First-principles data

Calculations on Mo substituting for one Ir atom 2.2 Å beneath the stepped Ir(211) surface with BEEF-vdW on rescaled rev-vdW-DF2 geometries (remark: the same calculation in rev-vdW-DF2 missed its lab check on pure metals) yield a substitution energy (Mo taken from solid Mo, Ir returned to solid Ir) of -1.34 eV and a segregation energy (from the like site 4.6 Å deep, negative if this site is favored) of -0.28 eV.

With BEEF-vdW on rescaled rev-vdW-DF2 geometries, we obtain for one silver atom incorporated on the molybdenum sublattice of tetragonal MoSi2 at 1.1 Å below the silicon-terminated (112) face (remark: the same calculation in rev-vdW-DF2 missed its lab check on pure metals; metastable, as a structure with a displaced host atom lies lower) a substitution energy (Ag taken from solid Ag, Mo returned to solid Mo) of 3.01 eV and a segregation energy (from the like site 5.0 Å deep, negative if this site is favored) of -0.91 eV.

With BEEF-vdW on rescaled rev-vdW-DF2 geometries, we obtain for substitutional Ga at the Co site 2.1 Å below the Al/Co-terminated CoAl(110) surface (remark: the same calculation in rev-vdW-DF2 missed its lab check on pure metals; run without spin, though it may be magnetic; metastable, as a structure with a displaced host atom lies lower) a substitution energy (Ga taken from gaseous GaH3 minus 3/2 H2, Co returned to ferromagnetic solid Co) of -0.04 eV and a segregation energy (from the like site 4.1 Å deep, negative if this site is favored) of -0.79 eV.

Calculations on As-substituted Al3Ta(110) (Al-terminated, one Al → As, site depth 4.0 Å) with rev-vdW-DF2 (remark: this method missed its lab check on pure metals) yield a substitution energy (As taken from gaseous AsH3 minus 3/2 H2, Al returned to solid Al) of 0.08 eV.